Computed values

| Formula | Space group | Theory | Result |
|---|---|---|---|
| Ba3Mg4Au4 | I-43m | r²SCAN | absorption cross section per unit volume of a small sphere in water from 400 to 700 nm 38 μm²/μm³; absorption cross section per unit volume of a small sphere in water from 700 to 1350 nm 5.6 μm²/μm³ |
| hexagonal LaPO4 | - | GW (G0W0@r2SCAN) | quasiparticle renormalization factor Z at the VBM 0.79; CBM quasiparticle weight Z 0.86 |
| C11H11N3O4 | P-1 | r2SCAN+rVV10 | hole mass m_h at 4 degrees from [1−10] 30 m₀; hole mass m_h at 17 degrees from [110] 34 m₀; hole eff. mass (15° from ab-plane normal) 44 m₀ |
| Ca4AgZn3 | Pmm2 | r²SCAN | average volume of calcium atoms by Bader partitioning 16.8 Å3; average volume of silver atoms by Bader partitioning 38.2 Å3; average volume of zinc atoms by Bader partitioning 35.2 Å3 |